Computed values

Formula & System & Functional & Remark & log10(reaction probability per collision from the gas) at 300 °C, site blocking by the layer ignored \\
\hline
the reaction Rh(EtCp)(cod)* → Rh(cod)* + (EtCp)* on Rh(211) precovered with 7.9 O per nm² & 1.78 nm² cell, cod: 1,5-cyclooctadiene & harmonic transition-state theory on optB88-vdW//rev-vdW-DF2 & the same calculation in rev-vdW-DF2 missed its lab check on clean surfaces' barriers; any barrier to entering the layer is left out; may be too fast, as any rise to the separated fragments isn't counted & 0.0 \\
elementary step IrCl(CO)₃* → Ir(CO)₃* + Cl* on IrAl(110) (Al/Ir termination, H precoverage 7.8 nm⁻²) & slab area 1.02 × 10⁻¹⁴ cm² per cell & harmonic transition-state theory on rev-vdW-DF2 & this method missed its lab check on clean surfaces' barriers; may be too fast, as any rise to the separated fragments isn't counted & 0.0 \\